DFT results

crystal; symmetry; theory; remark; formation energy per atom [eV per atom]
BaPd2Au4; I4/mmm; WC; doubtful: it includes the strain energy of another functional's geometry; -0.36